Simulation summary

(11-20) PtLuP surface [P-6m2, No. 187], film 8.1 angstroms in thickness
functional: HSE06 hybrid DFT
density of states within about 0.2 eV of the Fermi energy: 0.233 states/eV per atom

(001) B20 GaPd surface, film 12.2 angstroms in thickness
functional: r2SCAN meta-GGA
density of states within about 0.2 eV of the Fermi energy: 0.268 states/eV per atom

(110) Pd$_{2}$Sc$_{3}$ surface [P4/mmm, No. 123], film 4.6 angstroms in thickness
functional: r2SCAN meta-GGA
density of states within about 0.2 eV of the Fermi energy: 1.050 states/eV per atom

La3Au4Sn2 [C2/m], (010) surface, 4.7 Å film
functional: r2SCAN+SOC
remark: doubtful
density of states within about 0.2 eV of the Fermi energy: 0.576 states/eV per atom

TiSiSb [P4/nmm]
functional: r2SCAN meta-GGA
density of states within about 0.2 eV of the Fermi energy: 0.428 states/eV per atom

(100) Pd$_{2}$Pt$_{8}$Rh surface [C2/m, No. 12], film 6.8 angstroms in thickness
functional: r2SCAN+SOC
density of states within about 0.2 eV of the Fermi energy: 1.476 states/eV per atom

(100) SnLaO surface [P4/nmm, No. 129], film 4.0 angstroms in thickness
functional: HSEsol
remark: doubtful
density of states within about 0.2 eV of the Fermi energy: 0.159 states/eV per atom

InZr$_{2}$N, slab cut parallel to the (11-20) plane, around 10 Å in thickness, indices relative to the ordered structure's axes
functional: r2SCAN meta-GGA
density of states within about 0.2 eV of the Fermi energy: 0.427 states/eV per atom